{"compound": "IrIn3", "space_group": "Pnma", "system": "r2SCAN structure, axes c < a < b", "method": "DFT-r2SCAN", "average Fermi velocity [×10⁵ m/s]": 5.74}
{"compound": "YRh2", "space_group": "Fd-3m, no. 227", "system": "r2SCAN lattice parameters and atomic positions", "method": "DFT-HSE06", "average Fermi velocity [×10⁵ m/s]": 5.71}
{"compound": "HgTaS2", "space_group": "R-3m", "system": "r2SCAN structure", "method": "DFT-HSE06", "remark": "without dispersion, so weakly bound layers or chains may lie too far apart; the lattice has imaginary phonons at 295 K in one or more functionals", "average Fermi velocity [×10⁵ m/s]": 7.03}
{"compound": "TiP2", "space_group": "Pnma", "system": "r2SCAN structure, axes b < a < c", "method": "DFT-PBEsol", "average Fermi velocity [×10⁵ m/s]": 3.63}
{"compound": "Ni2AuSn4", "space_group": "R-3m", "system": "r2SCAN structure", "method": "LAK", "average Fermi velocity [×10⁵ m/s]": 9.52}
{"compound": "ullmannite (nickel antimony sulfide)", "system": "r2SCAN lattice parameters and atomic positions", "method": "DFT-r2SCAN", "average Fermi velocity [×10⁵ m/s]": 3.58}
{"compound": "C15 CaPd2", "space_group": "Fd-3m", "system": "r2SCAN structure", "method": "r2SCAN + spin-orbit coupling", "average Fermi velocity [×10⁵ m/s]": 4.68}
{"compound": "TiSnSb", "space_group": "Fddd, no. 70", "system": "structure optimized with r2SCAN, axes chosen so that c > b > a", "method": "DFT-HSE06", "average Fermi velocity [×10⁵ m/s]": 5.71}
{"compound": "YPt2B", "space_group": "P6222, no. 180", "system": "r2SCAN lattice parameters and atomic positions", "method": "LAK", "average Fermi velocity [×10⁵ m/s]": 3.40}
{"compound": "YCoC2", "space_group": "Amm2, no. 38", "system": "structure optimized with r2SCAN, axes chosen so that c > b > a", "method": "DFT-PBEsol", "average Fermi velocity [×10⁵ m/s]": 2.59}
{"compound": "YPb2", "space_group": "Cmcm, no. 63", "system": "geometry optimized at the r²SCAN level, axis convention c < a < b", "method": "DFT-r2SCAN", "average Fermi velocity [×10⁵ m/s]": 8.71}
{"compound": "YMgZn", "space_group": "P-62m, no. 189", "system": "r2SCAN lattice parameters and atomic positions", "method": "DFT-PBEsol", "average Fermi velocity [×10⁵ m/s]": 3.53}
{"compound": "Li2Ca2Ta3O10", "space_group": "I4/mmm, no. 139", "system": "r2SCAN lattice parameters and atomic positions", "method": "DFT-HSE06", "average Fermi velocity [×10⁵ m/s]": 7.76}
{"compound": "ZrCl (zirconium monochloride)", "space_group": "R-3m, no. 166", "system": "r2SCAN lattice parameters and atomic positions", "method": "DFT-r2SCAN", "remark": "without dispersion, so weakly bound layers or chains may lie too far apart; the lattice has imaginary phonons at 295 K in one or more functionals", "average Fermi velocity [×10⁵ m/s]": 2.16}
{"compound": "LuNiGa2", "space_group": "Cmcm", "system": "r2SCAN structure, axes a < c < b", "method": "r2SCAN + spin-orbit coupling", "average Fermi velocity [×10⁵ m/s]": 5.95}
{"compound": "Zr5Sn3B", "space_group": "P63/mcm", "system": "r2SCAN structure", "method": "r2SCAN + spin-orbit coupling", "average Fermi velocity [×10⁵ m/s]": 3.48}
{"compound": "La3Ga", "space_group": "Pm-3m, no. 221", "system": "r2SCAN lattice parameters and atomic positions", "method": "r2SCAN + spin-orbit coupling", "remark": "the lattice has imaginary phonons at 295 K in one or more functionals", "average Fermi velocity [×10⁵ m/s]": 3.96}
{"compound": "Zr5CSb3", "space_group": "P63/mcm, no. 193", "system": "r2SCAN lattice parameters and atomic positions", "method": "DFT-HSE06", "average Fermi velocity [×10⁵ m/s]": 2.94}
{"compound": "L12 LaTl3", "space_group": "Pm-3m, no. 221", "system": "r2SCAN lattice parameters and atomic positions", "method": "LAK", "average Fermi velocity [×10⁵ m/s]": 8.72}
{"compound": "Ti2Ga3", "space_group": "P4/m, no. 83", "system": "r2SCAN lattice parameters and atomic positions", "method": "DFT-PBEsol", "average Fermi velocity [×10⁵ m/s]": 3.76}
{"compound": "Pd5CdAs", "space_group": "P4/mmm, no. 123", "system": "r2SCAN lattice parameters and atomic positions", "method": "LAK", "average Fermi velocity [×10⁵ m/s]": 7.52}
{"compound": "ZrNi2Al5", "space_group": "I4/mmm", "system": "r2SCAN structure", "method": "r2SCAN + spin-orbit coupling", "average Fermi velocity [×10⁵ m/s]": 6.00}
{"compound": "Sc2RuSi2", "space_group": "C2/m, no. 12", "system": "structure optimized with r2SCAN, axes chosen so that a > c > b", "method": "DFT-HSE06", "average Fermi velocity [×10⁵ m/s]": 2.78}
{"compound": "YCoIn5", "space_group": "P4/mmm, no. 123", "system": "r2SCAN lattice parameters and atomic positions", "method": "DFT-HSE06", "average Fermi velocity [×10⁵ m/s]": 8.75}